Simulation summary

Calculations on cubic SnSi₃C₄ (space group P-43m) with HSE06@PBE yield a theoretical band gap of 2.54 eV.
With HSE06, we obtain for trigonal Hf₃S₄Se₂ (space group P-3m1) (+2% biaxial strain in (0001), no Poisson relaxation) a theoretical band gap of 1.13 eV.